With PET-OMat-S (machine-learned potential), we obtain for a neutral vacancy on the Pt sublattice in A15 Mo3Pt (32-atom cell, Pt-rich) a defect formation energy of 3.49 eV.
Calculations on a (001)-oriented surface of Ag in Fm-3m (12.2 Å film) with DFT-PBEsol yield a specific surface energy of 1.10 J m-2. Experiment gives Ag (Fm-3m) a mean surface energy of 1.12 J/m² (polycrystal).
With DFT-r2SCAN, we obtain for a Zn-on-Cu substitution (next to 4 Co, 4 Cu and 4 Fe) in Fe-Co-Cu compound Fe2Co3Cu3 in P4mm (16.7% Zn) an electronic DOS in a window of about ±0.4 eV centered on the Fermi energy of 0.670 states/eV per atom, a spin polarisation in the vicinity of the Fermi level of -58.71 %, a total spin moment per cell of 21.73 Bohr magnetons and a largest on-site spin moment of 2.912 Bohr magnetons.
With DFT (LDA), we obtain for hafnium tin sulfide (HfSnS4) in C2/m an electronic DOS in a window of about ±0.2 eV centered on the Fermi energy of 0.102 states/eV per atom.
Calculations on a Nb-on-Ta substitution in TaWS3Se in P3m1 (1 in 4) with DFT (LDA) (remark: doubtful) yield an electronic DOS in a window of about ±0.4 eV centered on the Fermi energy of 0.352 states/eV per atom.
Calculations on a (11-20)-oriented surface of lithium gold aluminum arsenide (Li2AuAlAs2) in R3m (8.5 Å film) with RPBE yield a calculated minimum direct band gap of 1.034 eV.
With MACE-MPA-0 (machine-learned potential), we obtain for a neutral vacancy on the Pt sublattice in PtPdSe2S2 in P2_1 (24-atom cell, from the pure elements) (remark: doubtful: it includes the strain energy of another functional's geometry) a defect formation energy of 1.40 eV.
Calculations on Si5C2Ge3 in I-4m2 with DFT-r2SCAN yield an electronic DOS in a window of about ±0.2 eV centered on the Fermi energy of 0.098 states/eV per atom.
Calculations on indium gallium aluminum nitride (In3Ga3Al2N8) in Cm with DFT-PBE yield a lattice constant a of 22.51 angstrom, a lattice constant b of 3.319 angstrom, a c of 5.766 angstrom, a crystal density of 5.738 g/cm^3, an average nearest-neighbor distance of 1.978 angstrom and an angle β between the conventional lattice vectors a and c of 104.8 °.
Calculations on a (001)-oriented surface of Au-Ag compound Au6Ag in C2/m (12.7 Å film) with DFT-PBEsol yield a specific surface energy of 1.23 J m-2.
With DFT-PBE, we obtain for a Pt-on-Ni substitution in Fe-Co-Ni compound Fe3Co2Ni in P4/mmm (25% Pt) a lattice constant a of 2.726 angstrom, a c of 9.476 angstrom, a ⟨d⟩ from the doped site to its 8 NNs of 2.602 angstrom and a volume change per atom of 1.521 %.
Calculations on an Ag-on-Cd substitution (site 1 of 3) in cadmium zinc selenide (Cd3ZnSe4) in P3m1 (1 in 12) with DFT-PBE (remark: doubtful: it includes the strain energy of another functional's geometry) yield a substitution energy E_sub of 1.62 eV.
With DFT-PBEsol, we obtain for a (100)-oriented surface of tantalum tungsten nitride (TaWN2) in Imm2 (8.7 Å film) a specific surface energy of 2.58 J m-2.
With HSE06@PBE, we obtain for CaSbAsO6 in P312 a calculated bandgap energy of 5.04 eV.
With DFT-PBEsol, we obtain for rubidium cadmium mercury fluoride (Rb2CdHgF6) in Fm-3m a calculated bandgap energy of 1.56 eV.
Calculations on the (110) surface of tetragonal SiS2 in I-42d (13.4 Å film) with TPSS yield an EA of 4.23 eV.